{"compound": "silicon-doped cubic SrTiO3 (space group Pm-3m), 6.25% Ti-site substitution, 1.0×10²¹ cm⁻³", "system": "periodic array of neutral dopants, at the undoped r2SCAN lattice, site symmetry m-3m", "method": "DFT-r2SCAN", "remark": "not checked against measurements", "interatomic distance from Si averaged over its first nearest neighbors (1NN) [angstrom]": 1.839, "shift of Si away from its nominal lattice site [angstrom]": 0.00, "average distance from the original host atom to its nearest neighbors before substitution [angstrom]": 1.953}